First-principles data

formula, space group, case, functional, remark, result, lab value
Se-substitutional B in freestanding ML InSe, -, -, dielectric-dependent range-separated hybrid r2SCAN, such values missed their lab check, E(0/+) - E_VBM 1.12 eV; E_CBM - E(0/+) 2.06 eV; (+1/0) transition level referenced to vacuum -5.83 eV; E(−/0) - E_VBM 1.76 eV; E_CBM - E(−/0) 1.42 eV; (0/-1) transition level referenced to vacuum -5.18 eV, -
HfZrO4, P-1, "Si on O's site, an ordered alloy, on the 2i site with 1 Hf + 2 Zr + 1 O neighbours at a mean 2.20 Å", G0W0@r2SCAN + r2SCAN relaxation energies, an unsure finite-size correction; the host's gap may be too narrow; not converged with the cell's size; not checked against measurements, E(4+/6+) - E_VBM 2.57 eV; E(2+/4+) - E_VBM 3.42 eV, -
hexagonal BN, -, substitutional phosphorus impurity at the nitrogen site, G0W0@r2SCAN + r2SCAN+rVV10 relaxation energies, a charge may not be stable; may be too deep; the host's gap may be too narrow; not converged with the cell's size; not checked against measurements, E(2−/−) - E_VBM 5.96 eV, -
β-Ga2O3, C2/m, "Fe on Ga's site, on the Ga site with 6 O neighbours at a mean 2.00 Å, net spin 5 μB at charge 0 and 4 μB at charge -1", r2SCAN, one charge would lose its carrier to a band; this level is far from its measurements; this method missed its lab check, E(−/0) - E_VBM 3.16 eV; E_CBM - E(−/0) -0.14 eV, "Ga2O3 (β, C2/m): defect level below the conduction band = 0.8 eV (for Fe, deep acceptor, mainly on octahedral Ga(II) site)"
4H-SiC, -, "interstitial nitrogen atom, net spin 1 μB at charge 0 and 0 μB at charge -1, in a metastable form at charge 0", DD-r2SCAN, -, E(−/0) - E_VBM 2.04 eV; E_CBM - E(−/0) 1.46 eV, -
monoclinic ZrO2, P21/c, "As on O's site, on the 4e site with 3 Zr + 1 O neighbours at a mean 2.21 Å", DD-RSH-CAM, this method missed its lab check, E(+/3+) - E_VBM 3.52 eV; E_CBM - E(+/3+) 2.77 eV; E(−/+) - E_VBM 4.25 eV; E_CBM - E(−/+) 2.03 eV, -
YAl3N4, #8, "substitutional copper impurity at the yttrium site, an ordered alloy", DD-RSH-CAM, less sure for a partly filled d or f shell; this method missed its lab check, E(0/2+) - E_VBM 1.23 eV; E_CBM - E(0/2+) 3.04 eV; E(−/0) - E_VBM 1.64 eV; E_CBM - E(−/0) 2.63 eV, -
alpha-quartz SiO2, P3221, "F on O's site next to interstitial H, in its lowest form at each charge", HSE06, the pair may not be bound; not checked against measurements, E(2−/0) - E_VBM 7.30 eV, -
Os on Mo's site in free-standing monolayer 2H-MoS2, -, -, rev-vdW-DF2, such values missed their lab check, E(−/0) - E_VBM 1.95 eV; E_CBM - E(−/0) -0.22 eV; (0/-1) transition level referenced to vacuum -4.21 eV, -
interstitial Pt inside the layer in free-standing monolayer 2H-WSe2, -, -, HSE06, the same atoms are lower as another defect; such values missed their lab check, E(0/+) - E_VBM 0.20 eV; E_CBM - E(0/+) 1.88 eV; (+1/0) transition level referenced to vacuum -5.27 eV; E(−/0) - E_VBM 1.71 eV; E_CBM - E(−/0) 0.36 eV; (0/-1) transition level referenced to vacuum -3.76 eV, -
an adatom of K on free-standing monolayer phosphorene, -, -, HSE06, depends on the cell's size; such values missed their lab check, E(0/+) - E_VBM 1.09 eV; E_CBM - E(0/+) 0.50 eV; (+1/0) transition level referenced to vacuum -4.37 eV; E(−/0) - E_VBM 1.81 eV; E_CBM - E(−/0) -0.22 eV; (0/-1) transition level referenced to vacuum -3.65 eV, -
In3AlAs4, #215, "substitutional tantalum impurity at the aluminum site, an ordered alloy", G0W0@r2SCAN + r2SCAN+rVV10 relaxation energies, "spin-orbit coupling matters here, and is left out; less sure for a partly filled d or f shell; not converged with the cell's size; not checked against measurements", E(+/2+) - E_VBM 0.67 eV, -
GeSi3, P-4m2, "Be on Si's site, an ordered alloy, on the 2g site with 2 Si + 2 Ge neighbours at a mean 2.38 Å", r2SCAN with HSE06 band edges, this method missed its lab check, E(2−/−) - E_VBM 0.31 eV; E_CBM - E(2−/−) 0.61 eV, -
wurtzite GaN, #186, "substitutional rhodium impurity at the gallium site, in its lowest form at each charge", HSE06, not checked against measurements, "E(−/0) - E_VBM 2.07 eV; pressure dependence of the (0/-1) level above E_V, d(E_T − E_V)/dP 14 meV/GPa; pressure coefficient of E_C − ε(0/-1) 24 meV/GPa", -
free-standing puckered GeS ML with S at one Ge site, -, -, rev-vdW-DF2, one charge is never the lowest in HSE06 (negative U); an unsure charge correction; such values missed their lab check, E(2−/−) - E_VBM 1.22 eV; E_CBM - E(2−/−) 0.43 eV; (-1/-2) transition level referenced to vacuum -3.93 eV, -
monoclinic HfO2, -, "interstitial boron atom, in its lowest form at each charge", HSE06, not checked against measurements, "E(+/3+) - E_VBM 3.91 eV; pressure dependence of the (+3/+1) level above E_V, d(E_T − E_V)/dP -7 meV/GPa; pressure coefficient of E_C − ε(+3/+1) 8 meV/GPa", -
c-BAs, -, substitutional silicon impurity at the arsenic site, HSE06 + a hydrogenic model with r2SCAN's band mass, not checked against measurements, E(−/0) - E_VBM 0.07 eV; E_CBM - E(−/0) 1.75 eV, -
an extra Ru atom in amorphous silicon oxycarbide with 9% C and no H, -, mean over cells' lowest sites, PBEsol on r2SCAN geometries, not checked against measurements; the glass is a bond-switching model; this method may prefer other sites, E(+/2+) - E_VBM 0.83 eV; E(0/+) - E_VBM 0.94 eV, -
interstitial O in amorphous Ga-Zn oxide (Ga:Zn = 1:1), -, "at a site where it rests at charge 0 as a peroxide ion, with O bonded to Zn at 2.10 Å, Ga at 2.25 Å, Ga at 2.27 Å, Zn at 2.34 Å, and O bonded to Zn at 1.98 Å, Zn at 2.06 Å, Zn at 2.06 Å", r2SCAN, "a learned potential made the glass; not checked against measurements, and a related check on crystals missed; one site in one model", E(2−/0) - E_VBM 0.52 eV, -
an adatom of P on free-standing monolayer 2H-WS2, -, -, r2SCAN+rVV10+SOC, the same atoms are lower as another defect; such values missed their lab check, E(0/+) - E_VBM 0.02 eV; E_CBM - E(0/+) 1.69 eV; (+1/0) transition level referenced to vacuum -5.70 eV; E(−/0) - E_VBM 1.52 eV; E_CBM - E(−/0) 0.19 eV; (0/-1) transition level referenced to vacuum -4.20 eV, -
ferroelectric LiNbO3, -, substitutional antimony impurity at the lithium site, HSE06, the host's gap is unsure, E(2+/4+) - E_VBM 3.42 eV; E_CBM - E(2+/4+) 1.81 eV, -
diamond cubic Si, #227, "complex of substitutional platinum and substitutional tin, net spin 0 μB at charge 0 and 1 μB at charge -1", DD-r2SCAN, the spin is unsure, E(−/0) - E_VBM 0.95 eV; E_CBM - E(−/0) 0.20 eV, -
B-Nb2O5, #15, substitutional molybdenum impurity at the niobium site, r2SCAN with HSE06 band edges, less sure for a partly filled d or f shell; the host's gap is unsure, E(0/+) - E_VBM 3.14 eV; E_CBM - E(0/+) 0.92 eV, -
WO3, #14, substitutional phosphorus impurity at the tungsten site, HSE06, the host's gap is unsure; not checked against measurements, E(2+/3+) - E_VBM 0.95 eV; E_CBM - E(2+/3+) 2.16 eV; E(+/2+) - E_VBM 1.75 eV; E_CBM - E(+/2+) 1.37 eV; E(−/+) - E_VBM 1.76 eV; E_CBM - E(−/+) 1.36 eV, -